We ran HISS+SOC on the (010) surface of AcLaS4 [Cm] (12.9 Å film) and found that its E_vac − E_CBM is 2.2 eV.

When the (112̄0) surface of KMnSbI₆ [#149] (slab thickness = 3.8 Å) is calculated with hybrid DFT (HSE06) (remark: doubtful: a label or description may not fit the structure that was computed), the E_vac − E_CBM is 4.4 eV.

We ran DFT-PBEsol on the (010) surface of ordered Cd₀.₅Hg₀.₅S [#26] (slab thickness = 14.3 Å) and found that its E_vac − E_CBM is 5.0 eV.

We ran vdW-DF-cx on the (100) surface of Mg2SnSiP4 [I-4] (14.5 Å film) and found that its E_vac − E_CBM is 3.9 eV.

When the (110) surface of α-PbO2-type SnO2 [Pbcn] (11.0 Å film) is calculated with DFT-PBEsol, the E_vac − E_CBM is 6.1 eV. Experimentally, SnO2 (rutile, P42/mnm) has an electron affinity of 4.5 eV (approximate, from conduction band minimum versus vacuum).

We ran sX-LDA on a nanosheet of Al₂Si₂P₃Br₃ [#157] (1-layer-thick film) (remark: doubtful) and found that its E_vac − E_CBM is 3.7 eV.

When the (100) surface of Li₂BaGeO₄ [#121] (slab thickness = 8.1 Å) is calculated with BEEF-vdW, the E_vac − E_CBM is 3.4 eV.

When a nanosheet of W₂MoS₄Te₂ [#8] (1-layer-thick film) is calculated with r2SCAN+D3(BJ) (remark: doubtful), the E_vac − E_CBM is 3.3 eV.

We ran HISS on Hf on the Bi site (Hf_Bi) in a sheet of NiBi₂F₈ (1/6 substitution) (remark: not the ground state) and found that its E_vac − E_CBM is 3.5 eV.

When the (010) surface of MgMnF₄ [#15] (slab thickness = 10.8 Å) is calculated with DFT-PBEsol, the E_vac − E_CBM is 3.1 eV.

When a nanosheet of Hf₃Zr₂S₅Se₅ [#8] (1-layer-thick film) is calculated with r2SCAN+rVV10, the E_vac − E_CBM is 5.1 eV.

When a sheet of ZnMoO4 [C2/c] (2 layers) is calculated with rVV10, the E_vac − E_CBM is 5.0 eV.